Calculated properties

Task: estimate the DD-r²SCAN result for Ti at the Ga position in β-Ga2O3 (6-fold O-coordinated Ga site, mean distance 2.00 Å, total magnetic moment 0 μB for q = +1 and 1 μB for q = 0).
Answer: configuration-coordinate difference ΔQ between the q = +1 and q = 0 equilibrium geometries 1.57 amu^½ Å and maximum ionic displacement between the +1 and 0 charge states 0.12 Å

Q: What does r²SCAN on r²SCAN+rVV10 geometries give for the reaction Ti-O + CH3OH → Ti-OCH3 + H-O of one molecule with one Ti-O bond in a-TiO2 (for one representative 1.97 Å Ti–O bond, attacked Ti coordinated by 6 O, leaving O by 3 Ti, at 102° and 145° to the breaking bond) (remark: barely checked against measurements; a learned potential made the glass; other bonds change too; probably about 0.2 eV too low, to judge by coupled cluster on molecules; the search is unsure in glasses with a metal; the attacked bond doesn't fully break)?
A: The saddle-point energy (isolated molecule + pristine glass taken as zero) is 3.84 eV.

Q: What does r²SCAN+rVV10 give for Ba-doped polar orthorhombic HfO2 (Pca2₁) with Ba on 6.25% of cation sites and charge-compensating vacancies on 3.12% of O sites (coherently strained (001) film, -2% biaxial, disorder represented by one Hf30Ba2O62 quasirandom cell, single ferroelectric domain, 1-axis long, 3-axis parallel to the fluorite-referenced polarization) (remark: not checked against measurements)?
A: The elastic constant C11 is 424 GPa, the elastic constant C22 is 345 GPa, the elastic constant C33 is 375 GPa, the elastic constant C23 is 131 GPa, the elastic constant C13 is 131 GPa and the elastic constant C12 is 176 GPa.

Q: What does r²SCAN ΔSCF on r²SCAN+rVV10 geometries give for an Al atom (bonded to 2 C, and to N of the surface) of intact adsorbed AlMe3 on bare GaN(10-10) (coverage 1.01 per nm²) (remark: its lab check passed, but had no case like this; partly dissociated, with a bond stretched by over 18%; its calibration, in a metal, may not carry over; at best metastable, as a reacted form is lower)?
A: The Al 2p3/2 binding energy (referenced to the vacuum level of the adsorbate-free surface, calibrated to one measured line) is 78.54 eV.

Q: What does ωB97M-V//ωB97X-D3(BJ) give for the gas-phase dissociative ionization e⁻ + AsMe2(OiPr) → AsMe(OiPr) + CH3⁺ + 2 e⁻ (remark: not checked against measurements)?
A: The thermochemical threshold Eth(0 K) is 12.41 eV.

Task: estimate the PBE0-D3(BJ)/SMD//B3LYP-D4 result for aqueous-phase Hf–O bond scission in the cluster model Hf(OH)3–OAl(OH)2(H2O) of doped or mixed HfO2, etchant OH⁻ (3 additional explicit water molecules, 1 M etchant, hydrolysis) (remark: this method missed its lab check; includes the metal's uptake of water; the metal may hold too few waters; forms with a further bridge, which can be much lower, were left out).
Answer: free energy barrier to Hf–O bond breaking measured from the isolated reactants at 25 °C -45.5 kJ mol⁻¹

Task: estimate the ωB97M-V//ωB97X-D3(BJ) result for the reactant complex of the gas-phase ligand exchange Hf(N(CH3)2)3Cp + Al(CH3)3 → Hf(N(CH3)2)2(CH3)Cp + Al(N(CH3)2)(CH3)2 (in the singlet electronic state) (remark: not checked against measurements).
Answer: relative enthalpy ΔH at 298 K (isolated reactants taken as zero) -101.4 kJ mol⁻¹

Q: What does LAK with a full core hole on r²SCAN geometries give for the O atom (of those within 4 Å) whose 1s level changes most at an O vacancy (charge +2) in amorphous In-Ga-Zn-O (In:Ga:Zn = 4:1:1) (remark: such values missed their lab check; a learned potential made the glass; some sites include a lasting rearrangement of the glass)?
A: The O K-edge XAS onset shift vs. the same atom without the defect (mean of 31 sites) is -0.25 eV, the chemical shift of the O K absorption edge onset relative to the same atom with no defect (bottom of the range over 31 sites) is -1.53 eV, the edge-onset shift ΔE in the O K-edge absorption spectrum versus the same atom in the defect-free host, highest of 31 sites is 0.39 eV, the site-to-site variation in the shift of the oxygen K-edge onset (1σ, 31 sites) is 0.35 eV, the chemical shift of the O K-edge NEXAFS onset from the same atom's defect-free value, mean across the 5 sites with 2 In and 1 Ga in the first coordination shell is -0.25 eV and the O K-edge XAS onset shift versus the same atom in the defect-free cell, averaged over 4 sites with 2 In, 1 Ga and 1 Zn neighbours is -0.31 eV.